GGA-PBEsol predicts that BeMgPN3 [#8] has a bulk modulus B0 of 176 GPa. MACE-MPA-0 (machine-learned potential) predicts that CdCs2Se2 [#72] has a bulk modulus B0 of 16 GPa. PET-OMAD-S (machine-learned potential) predicts that YLi2RbCl6 [#148] has a bulk modulus B0 of 16 GPa. GGA-PBEsol gives CaS3 [P-421m] a bulk modulus B0 of 51 GPa. GGA-PBEsol gives MoW2Ta3 [#35] a bulk modulus B0 of 253 GPa. GGA-PBEsol gives Al2GaScInN5 [#8] a bulk modulus B0 of 171 GPa. GGA-PBEsol gives CrTi2N [#164] a bulk modulus B0 of 156 GPa. MACE-MPA-0 (machine-learned potential) gives CdSr5O6 [#12] a bulk modulus B0 of 86 GPa. GGA-PBEsol predicts that Au2RhY [#139] has a bulk modulus B0 of 151 GPa. GGA-PBEsol gives W3Ta2CN4 [#187] a bulk modulus B0 of 372 GPa. GGA-PBEsol gives Mg6Te5S [#6] a bulk modulus B0 of 38 GPa. HSE predicts that CuV3N [#221] has a bulk modulus B0 of 243 GPa. Experimentally, AlYO3 (Pnma) has a bulk modulus of 192 GPa. PET-OMAD-S (machine-learned potential) gives AlYO3 [#11] a bulk modulus B0 of 139 GPa. GGA-PBEsol gives LaGdON [#10] a bulk modulus B0 of 147 GPa. GGA-PBEsol predicts that AlMg2CuTe4 [#121] has a bulk modulus B0 of 45 GPa. PET-MAD-S 1.6 (machine-learned potential) predicts that SnSi4Ge5 [#44] has a bulk modulus B0 of 72 GPa.